HfVFe4 in F-43m by r2SCAN => elastic tensor component C11 224 GPa, elastic tensor component C12 112 GPa, elastic tensor component C44 101 GPa
IrPd12Pt3 in P4/mmm by r2SCAN => density of states at the Fermi energy 1.52 per eV per atom
ThRb₂I₄Cl₂ in C2/m by r²SCAN+rVV10 => DOS effective mass m_d* of the conduction band 2.7 mₑ, effective conduction band density of states (300 K) 1.1e+20 cm^-3, energy of the next conduction band above the lowest one 0.07 eV, m_h 2.2 mₑ, hole DOS mass m_dh 3.2 mₑ, 300 K effective density of valence-band states N_V 1.5e+20 cm^-3
Ba2RhBiN in P4/mmm by r²SCAN+rVV10 => σ_abs/V for a small spherical nanoparticle in water at λ = 400–700 nm 21 μm²/μm³, σ_abs/V for a small spherical nanoparticle in water at λ = 700–1350 nm 5.1 μm²/μm³
PdV4Se8 in F-43m by r2SCAN => computed VBM–CBM gap 0.0 eV
NpMg₂AgO₆ in R3 by r2SCAN => m* of holes parallel to the (001) plane 11 mₑ, c-axis hole mass m_h,c 7.3 mₑ
K3Dy3PaS8 in R-3m by r²SCAN+rVV10 => distance between the nearest protactinium and sulfur atoms 2.74 Å, distance between the nearest dysprosium and sulfur atoms 2.75 Å, distance between the nearest potassium and sulfur atoms 3.19 Å
TcAgTlBr₆ in P312 by r²SCAN+rVV10 => DOS effective mass m_d* of the conduction band 5.8 mₑ, effective conduction band density of states (300 K) 3.5e+20 cm^-3, splitting between the lowest CB and the next like-spin CB 0.01 eV, m_h 1.4 mₑ, hole DOS mass m_dh 1.9 mₑ, 300 K effective density of valence-band states N_V 6.4e+19 cm^-3
Al₃Pt₂NiZrHf₂ in Amm2 by r2SCAN => ρλ product along the least favorable axis 417 ×10⁻¹⁶ Ω m²
PuTeO5 in Pbcm by r²SCAN+rVV10 => magnetic moment 0.3 Bohr magnetons per atom
Zn₄Ni₃ in P6₃/m by r2SCAN (remark: metallic, and in good metals electrons carry most of the heat) => Pugh's ductility index (B/G) 2.56, longitudinal speed of sound 5.15 km/s, shear wave velocity 2.61 km/s, Debye sound velocity v_D 2.92 km/s, Debye characteristic temperature 381 K, minimum lattice thermal conductivity κ_min 1.1 W m-1 K-1
Cu₂Ba₂O₅ in Pna2₁ by r2SCAN => elastic tensor component C44 14.7 GPa, elastic tensor component C55 35.0 GPa, elastic tensor component C66 14.5 GPa
PaCs₂Br₆ in Fm3̄m by r²SCAN+rVV10 => Pa local moment 0.96 μB
AuPtNi₂ in P4/mmm by r2SCAN => number of electrons in occupied 3d states per Ni atom 8.8, centre of gravity of the occupied Ni 3d states with respect to the Fermi energy -1.76 eV, number of electrons in occupied 5d states per Pt atom 9.0, centre of gravity of the occupied Pt 5d states with respect to the Fermi energy -3.79 eV, number of electrons in occupied 5d states per Au atom 9.7, centre of gravity of the occupied Au 5d states with respect to the Fermi energy -4.88 eV
ZnCoFeGe in I4̄m2 by r2SCAN => EFG V_zz (Fe) -1.32 ×10²¹ V/m², quadrupole asymmetry parameter for iron 0.00, EFG V_zz (Co) 5.00 ×10²¹ V/m², quadrupole asymmetry parameter for cobalt 0.00, magnitude of C_Q(Co) 50.8 MHz, max. NQR freq. (Co) 10.9 MHz
CsRe(PO4)2 in P-3 by r2SCAN => Θ_CW -5.5 K
VNbAu₂S₄ in P6̄m2 by r²SCAN + SOC => V orbital moment for magnetization along the c axis -0.005 μB, local orbital moment on V for spin quantisation along the a axis -0.013 μB
PtLa₆Se₅ in C2/m by r²SCAN+rVV10 => imaginary dielectric function ε_2 (interband only) at 0.5 eV 48, imaginary dielectric function ε_2 (interband only) at 0.75 eV 43, imaginary dielectric function ε_2 (interband only) at 1 eV 33, imaginary dielectric function ε_2 (interband only) at 1.25 eV 16, imaginary dielectric function ε_2 (interband only) at 1.5 eV 7.5, imaginary dielectric function ε_2 (interband only) at 2 eV 2.9
TiBa₂Te₄ in P2₁/m by r²SCAN+rVV10 => formation energy -1.5 eV atom⁻¹
USc₃Tl₄S₈ in R3̄m by r2SCAN => magnitude of the spin contribution to the uranium magnetic moment in the presence of SOC 2.15 μB
KBr₂F in P4/mmm by r2SCAN => bandgap (r2SCAN, SOC not included) 1.53 eV
Cu₃Pd₄Mg₂ in C2/m by r2SCAN => Pd 4d PDOS at E_F (states/eV/Pd atom) 0.18, Cu 3d PDOS at E_F (states/eV/Cu atom) 0.093
ZnCoHf₂ in P4/mmm by r2SCAN => formation energy -0.3 eV atom⁻¹
Ga₅Tb₃ in Pnma by r2SCAN => formation energy -0.8 eV atom⁻¹